DFT results

According to SCAN+rVV10, In2B3N5 (I-4m2) (remark: doubtful) has a hole effective mass (harmonic mean over directions) of 0.493 m_e.
According to r2SCAN, Sn3GeSi2 (C2221) has an average volume per atom of 27.7 A^3/atom.